formula, space group, system, functional, "distance from the C atom to its nearest neighbour, Al (charge -1) [Å]", displacement of the C atom from the lattice site (charge -1) [Å]
cubic GaAl3P4, "P-43m, no. 215", "C substituting for P, chemically ordered alloy", DD-RSH-CAM, 2.00, 0.02